Calculated properties

Crystal	System	Theory	Remark	Result
thermal ALD of TiSi2 on Si-terminated C49-TiSi2(021) (axes a < c < b) from Ti(CH3)2Cp2, then SiH2I2	doses: 10 Pa for 2 s then 100 Pa for 10 s, with 5 s purges	a mean-field microkinetic model on r²SCAN+rVV10//rev-vdW-DF2 (worse than guessing on published processes)	this model missed its lab check; the model has no sink for the precursor's carbon, so any that stays limits growth; some by-products' volatility is assumed; no growth of TiSi2, with solid C favoured; that may be false, as this functional puts deposition too far uphill	net Si growth per cycle (100 °C) 0.00 atoms/nm²; net Ti growth per cycle (100 °C) 0.00 atoms/nm²; net Si growth per cycle (200 °C) 0.00 atoms/nm²; net Ti growth per cycle (200 °C) 0.00 atoms/nm²; net Si growth per cycle (400 °C) 0.00 atoms/nm²; net Ti growth per cycle (400 °C) 0.00 atoms/nm²
thermal atomic layer deposition of ZrSi2 on Si-terminated ZrSi2(021) (cell setting c < a < b) using ZrBr4 followed by SiCl4 and then H2	doses: 10 Pa for 2 s then 100 Pa for 10 s then 100 Pa for 10 s, with 5 s purges	a mean-field microkinetic model on optB88-vdW//rev-vdW-DF2 (worse than guessing on published processes)	this model missed its lab check; no growth of ZrSi2; that may be false, as this functional puts deposition too far uphill	net Si growth per cycle (100 °C) 0.0085 atoms/nm²; net Zr growth per cycle (100 °C) 0.00 atoms/nm²; net Si growth per cycle (200 °C) 0.0098 atoms/nm²; net Zr growth per cycle (200 °C) 0.00 atoms/nm²; net Si growth per cycle (400 °C) 0.0062 atoms/nm²; net Zr growth per cycle (400 °C) 0.00 atoms/nm²